Calculated properties

| Compound | System | Method | Remark | Quadrupole coupling C_Q of ¹⁷O [MHz] |
|---|---|---|---|---|
| a-InGaZnO4 (cooling rate 270 K/ps) | O atom (bonded to 1 In and 2 Ga; 3.16 Å from the defect) at interstitial H (charge -1; as a hydroxyl; nearest metals Zn at 2.4 Å, Zn at 2.4 Å, In at 2.5 Å, Ga at 2.6 Å and In at 2.6 Å) | HSE06 on r2SCAN geometries | such values missed their lab check; a learned potential made the glass; metals trap two of the electrons, and in HSE06 such forms are almost never as stable as charge +1 | 3.57 |